{"compound": "NaAg2BiBrCl5", "space_group": "P1", "method": "TM", "remark": "doubtful: it includes the strain energy of another functional's geometry", "formation energy referenced to the R3 phases of NaAg2BiBr6 and NaAg2BiCl6 [meV atom⁻¹]": 1.238}